Compound; Space group; Case; Theory; Remark; Result
Cu; Fm-3m; randomly placed Ta atoms on Cu sites, 5.8 per 100 lattice sites, atoms at rest, averaged over directions; LDA + Kubo-Greenwood on PBEsol geometries; -; "electrical resistivity in the T → 0 limit 85.0 uOhm cm; specific residual resistivity of the defects ρ0/c 15 μΩ cm per % of sites"
Al3Ti; I4/mmm; randomly located carbon interstitial defects (C_i), tetragonal D022, 6.2 defects for every 100 host lattice sites, static atoms, orientationally averaged; LDA + Kubo-Greenwood on PBEsol geometries; "not checked against measurements; the extrapolation to zero broadening is over 20% unsure"; "electrical resistivity in the T → 0 limit 60.7 uOhm cm; specific residual resistivity of the defects ρ0/c 9.7 μΩ cm per % of sites"
Co2Si; Pnma; randomly placed interstitial O atoms, 6.2 per 100 lattice sites, begun with parallel moments, atoms at rest, averaged over directions, two spin channels in parallel; PBEsol + Kubo-Greenwood; "not checked against measurements; may be somewhat high, as the method gives the perfect crystal a resistivity too; spin mixing could raise it; unreliable and perhaps mostly an artifact, as the method gives even the perfect crystal a sizable resistivity; the host has few or slow carriers, so it may be off severalfold; any ferromagnetism of this host is weak, and may not be real"; "electrical resistivity in the T → 0 limit 163 uOhm cm; specific residual resistivity of the defects ρ0/c 26 μΩ cm per % of sites"
Rh; Fm-3m; randomly placed Nb atoms on Rh sites, 5.8 per 100 lattice sites, atoms at rest, averaged over directions; LDA + Kubo-Greenwood on PBEsol geometries; -; "electrical resistivity in the T → 0 limit 14.6 uOhm cm; specific residual resistivity of the defects ρ0/c 2.5 μΩ cm per % of sites"
Al3Sc; Pm-3m; randomly distributed substitutional Re on Al sites, Al-site fraction 16%, overall site fraction 12.0/100, no phonons, direction-averaged; r2SCAN + Kubo-Greenwood on PBEsol geometries; -; "electrical resistivity in the T → 0 limit 162 uOhm cm; specific residual resistivity of the defects ρ0/c 13 μΩ cm per % of sites"
Ta; Im-3m; randomly distributed substitutional Mo on Ta sites, 3.0 defects per 100 lattice sites, static lattice, directionally averaged; r2SCAN + Kubo-Greenwood on PBEsol geometries; spin-orbit coupling, which is left out, would probably raise it; "electrical resistivity in the T → 0 limit 2.5 uOhm cm; specific residual resistivity of the defects ρ0/c 0.83 μΩ cm per % of sites"
Ru; P63/mmc; randomly distributed substitutional Ge on Ru sites, 3.1 defects per 100 lattice sites, static lattice, directionally averaged; r2SCAN + Kubo-Greenwood on PBEsol geometries; -; "electrical resistivity in the T → 0 limit 23.6 uOhm cm; specific residual resistivity of the defects ρ0/c 7.6 μΩ cm per % of sites"
NiSi; Pnma; randomly distributed substitutional Zr on Si sites, Si-site fraction 24%, overall site fraction 12.0/100, no phonons, direction-averaged; PBEsol + Kubo-Greenwood; "the lattice partly rebuilt itself on relaxing; a cell changed shape, which a film might not allow; not fully relaxed"; "electrical resistivity in the T → 0 limit 203 uOhm cm; specific residual resistivity of the defects ρ0/c 17 μΩ cm per % of sites"
Mo; Im-3m; randomly distributed substitutional Ru on Mo sites, 3.0 defects per 100 lattice sites, static lattice, directionally averaged; PBEsol + Kubo-Greenwood; -; "electrical resistivity in the T → 0 limit 7.3 uOhm cm; specific residual resistivity of the defects ρ0/c 2.4 μΩ cm per % of sites"
CuAl2; I4/mcm; randomly distributed substitutional Zr on Al sites, Al-site fraction 18%, overall site fraction 11.9/100, no phonons, direction-averaged; LDA + Kubo-Greenwood on PBEsol geometries; many defects may have changed form on relaxing; "electrical resistivity in the T → 0 limit 111 uOhm cm; specific residual resistivity of the defects ρ0/c 9.3 μΩ cm per % of sites"
CoSi2; Fm-3m; randomly located carbon interstitial defects (C_i), 2.9 per 100 lattice sites, begun near sites of Co, with those atoms pushed between the sites instead, atoms at rest, averaged over directions; r2SCAN + Kubo-Greenwood on PBEsol geometries; not checked against measurements; "electrical resistivity in the T → 0 limit 91.4 uOhm cm; specific residual resistivity of the defects ρ0/c 32 μΩ cm per % of sites"
Ni36Al54O10 in amorphous form; -; quenched from the liquid, stationary atoms; r2SCAN + Kubo-Greenwood on PBEsol geometries; "this method missed its lab check on glasses; its elements have begun to separate, so it may depend on the cell's size; a learned potential made the glass"; residual (temperature-independent) part of the resistivity 172 uOhm cm
Al; Fm-3m; randomly distributed substitutional Re on Al sites, 12.0 defects per 100 lattice sites, static lattice, directionally averaged; r2SCAN + Kubo-Greenwood on PBEsol geometries; -; "electrical resistivity in the T → 0 limit 93.9 uOhm cm; specific residual resistivity of the defects ρ0/c 7.8 μΩ cm per % of sites"
Ru30W45N25 in amorphous form; -; quenched from the liquid, stationary atoms; LDA + Kubo-Greenwood on PBEsol geometries; "the same calculation in r2SCAN missed its lab check on glasses; a learned potential made the glass"; residual (temperature-independent) part of the resistivity 166 uOhm cm
CoAl; Pm-3m; randomly placed Al vacancies, 6.1 per 100 lattice sites, or 12% of the Al sites, begun with parallel moments, atoms at rest, averaged over directions, two spin channels in parallel; LDA + Kubo-Greenwood on PBEsol geometries; "spin mixing could raise it; not fully relaxed"; "electrical resistivity in the T → 0 limit 51.0 uOhm cm; specific residual resistivity of the defects ρ0/c 8.3 μΩ cm per % of sites"
W; Im-3m; randomly distributed substitutional Mg on W sites, 12.0 defects per 100 lattice sites, static lattice, directionally averaged; r2SCAN + Kubo-Greenwood on PBEsol geometries; spin-orbit coupling, which is left out, would probably raise it; "electrical resistivity in the T → 0 limit 78.5 uOhm cm; specific residual resistivity of the defects ρ0/c 6.5 μΩ cm per % of sites"
TiSi2; Fddd; randomly distributed substitutional Sn on Si sites, Si-site fraction 18%, overall site fraction 11.9/100, no phonons, direction-averaged; LDA + Kubo-Greenwood on PBEsol geometries; "over 15% unsure, as the sampled cells differ; the extrapolation to zero broadening is over 20% unsure"; "electrical resistivity in the T → 0 limit 20.1 uOhm cm; specific residual resistivity of the defects ρ0/c 1.7 μΩ cm per % of sites"
Ir; Fm-3m; randomly distributed substitutional W on Ir sites, 12.0 defects per 100 lattice sites, static lattice, directionally averaged; PBEsol + Kubo-Greenwood; spin-orbit coupling, which is left out, would probably raise it; "electrical resistivity in the T → 0 limit 28.1 uOhm cm; specific residual resistivity of the defects ρ0/c 2.3 μΩ cm per % of sites"
RuAl; Pm-3m; randomly placed Ni atoms on Ru sites, 2.8 per 100 lattice sites, or 6% of the Ru sites, atoms at rest, averaged over directions; LDA + Kubo-Greenwood on PBEsol geometries; -; "electrical resistivity in the T → 0 limit 6.4 uOhm cm; specific residual resistivity of the defects ρ0/c 2.3 μΩ cm per % of sites"
ScAl; Pm-3m; site-exchange disorder, order parameter η = 0.75 (η = 1 ordered, η = 0 random), parallel initial spins, ions fixed, isotropic average, Mott two-current model (channel conductivities added); PBEsol + Kubo-Greenwood; "not checked against measurements; spin mixing could raise it; relaxed without spin"; electrical resistivity in the T → 0 limit 153 uOhm cm
amorphous Ru30Ta45N25; -; melt-quenched, atoms at rest; LDA + Kubo-Greenwood on PBEsol geometries; "the same calculation in r2SCAN missed its lab check on glasses; a learned potential made the glass"; residual (temperature-independent) part of the resistivity 186 uOhm cm
YSi; Cmcm; site-exchange disorder, chemical long-range order 0.75 on a scale from 0 for random to 1 for ordered, stationary atoms, mean over directions; PBEsol + Kubo-Greenwood; "not checked against measurements; the lattice partly rebuilt itself on relaxing; a cell changed shape, which a film might not allow"; electrical resistivity in the T → 0 limit 218 uOhm cm
Ru30Si45O25 in amorphous form; -; quenched from the liquid, stationary atoms; LDA + Kubo-Greenwood on PBEsol geometries; "the same calculation in r2SCAN missed its lab check on glasses; the true value may be far higher, owing to localization; glasses richer in Si come out far too low; its elements have begun to separate, so it may depend on the cell's size; a learned potential made the glass"; residual (temperature-independent) part of the resistivity 734 uOhm cm
NiAl; Pm-3m; randomly distributed substitutional Nb on Al sites, Mott two-current model, 11.8 in every 100 lattice sites, equivalent to 24% of Al sites, spins initialized ferromagnetically, lattice vibrations neglected, direction-averaged; LDA + Kubo-Greenwood on PBEsol geometries; spin mixing could raise it; "electrical resistivity in the T → 0 limit 114 uOhm cm; specific residual resistivity of the defects ρ0/c 9.7 μΩ cm per % of sites"
ZrN; Fm-3m; randomly placed Ta atoms on Zr sites, 12.0 per 100 lattice sites, or 24% of the Zr sites, atoms at rest, averaged over directions; r2SCAN + Kubo-Greenwood on PBEsol geometries; spin-orbit coupling, which is left out, could raise it; "electrical resistivity in the T → 0 limit 8.2 uOhm cm; specific residual resistivity of the defects ρ0/c 0.68 μΩ cm per % of sites"